Calculated properties

Formula & Symmetry & Case & experimental value & Theory & Remark & Result \\
\hline
Cs4Ag2TaVS8 & F222 & - & - & HSE06 & - & volume 33.3 Å³ per atom \\
NiW2O6 & P2_1/c & - & - & r²SCAN & - & net moment 0.00 μB per atom \\
Ba21Bi8Br18 & Fm-3m & (110) slab & - & r²SCAN & may be polar & surface energy 0.36 J/m² \\
Zr2Sb2O7 & C2/c & - & - & r²SCAN & - & density 6.04 g/cm³; energy above competing phases 103 meV/atom; cohesive energy 5.88 eV/atom \\
Ga2Se & I4_1/amd & - & Ga2Se (phase not stated): density = 5.024 g/cm³ & r2SCAN+rVV10 & - & density 4.97 g/cm³; energy above competing phases 130 meV/atom; cohesive energy 3.24 eV/atom; states at Fermi level 0.13 per eV per atom \\
W3SiN6 & P-6m2 & - & - & r²SCAN & - & density 9.85 g/cm³; energy above competing phases 113 meV/atom; cohesive energy 6.36 eV/atom; states at Fermi level 0.13 per eV per atom \\
Mn3Fe9O16 & Cm & - & - & r2SCAN+U & - & shear modulus 64 GPa; Young's modulus 171 GPa \\
Be4As2S & P-4m2 & (116) slab & - & r2SCAN+rVV10 & - & surface energy 0.75 J/m² \\
AgAt & F-43m & start: HSE06 & - & G0W0@HSE06 with spin-orbit coupling & - & margin of the class by G0W0 1.12 eV; inversion energy by G0W0 (negative if inverted) 1.12 eV \\
Ba2AlIO6 & Fm-3m & - & - & r²SCAN & - & bulk modulus 151 GPa \\
TiIn2Sn & Pmma & - & - & r²SCAN & - & net moment 0.00 μB per atom \\
Mg3Nb6O11 & P-3m1 & - & - & HSE06, with r2SCAN's spin-orbit correction & - & calculated band gap in the cell 1.20 eV \\
CrSi2 & I4/mmm & - & - & PBEsol & - & net moment 0.00 μB per atom \\
TmVO3 & Pnma & - & - & r2SCAN+U & - & largest altermagnetic splitting 0.13 eV; mean altermagnetic splitting 0.013 eV; lead of the best altermagnetic order over the best other 3.5 meV per magnetic atom \\
AgGaGe2As4 & I-4 & - & - & r2SCAN+rVV10 & - & calculated band gap 0.00 eV \\
Ga2Te3 & Cc & - & Ga2Te3 (sphalerite, F-43m): band gap = 1.35 eV (298 K), density = 5.75 g/cm³ & r2SCANh & - & calculated least direct gap 1.71 eV; calculated band gap with spin-orbit coupling 1.26 eV; density 5.42 g/cm³; energy above competing phases -3 meV/atom \\
MgAl2O4 & Cmmm & - & MgAl2O4 (Fd-3m): cohesive energy = 6.101 eV per atom; MgAl2O4 (spinel, Fd-3m): density = 3.55 g/cm³ & r²SCAN & - & density 3.30 g/cm³; energy above competing phases 128 meV/atom; cohesive energy 6.02 eV/atom \\
KAl2Sb2O6F & R32 & - & - & r²SCAN & - & shear modulus 13.8 GPa; Young's modulus 36 GPa \\
ScC & Immm & - & - & the learned potential PET-MAD, at its own relaxed structure and not DFT's & - & volume in a learned potential, at its own relaxed structure 13.01 Å³ per atom; formation energy in a learned potential, at its own relaxed structures -0.614 eV per atom; energy above rivals in a learned potential, at its own relaxed structures 25 meV per atom \\
S & P3121 & - & - & r2SCAN+rVV10 & - & net moment 0.00 μB per atom \\
Sb2SiS5 & P-1 & - & - & r2SCAN+rVV10 & - & volume 27.1 Å³ per atom \\
Zr2Ge3 & C2/c & - & - & r²SCAN & - & energy of formation -0.67 eV per atom \\
Sc3TiMnP5 & R-3m & - & - & r2SCAN+rVV10 & - & density 3.81 g/cm³; energy above competing phases 30 meV/atom; cohesive energy 5.26 eV/atom; states at Fermi level 0.24 per eV per atom \\
Ge3MoN3 & P-1 & no spin & - & r²SCAN & - & density 6.36 g/cm³; cohesive energy 4.71 eV/atom; states at Fermi level 0.102 per eV per atom \\